DFT (r2SCAN) gives Al3 Pt1 Sc4 (space group No. 123) a mean Bader atomic volume of scandium of 11.9 Å3, a mean Bader atomic volume of platinum of 27.7 Å3 and a mean Bader atomic volume of aluminum of 25.1 Å3.
r2SCAN+rVV10 predicts that Ra2 Te3 (space group No. 2) has a mean Bader atomic volume of radium of 34.0 Å3 and a mean Bader atomic volume of tellurium of 49.7 Å3.
DFT (r2SCAN) predicts that Nb21S8 (space group I4/m) has a mean Bader atomic volume of niobium of 16.4 Å3 and a mean Bader atomic volume of sulfur of 16.8 Å3.
DFT (r2SCAN) gives Cu1 Mg2 Pd2 Zn5 (space group No. 127) a mean Bader atomic volume of magnesium of 6.3 Å3, a mean Bader atomic volume of palladium of 22.4 Å3, a mean Bader atomic volume of copper of 15.9 Å3 and a mean Bader atomic volume of zinc of 16.5 Å3.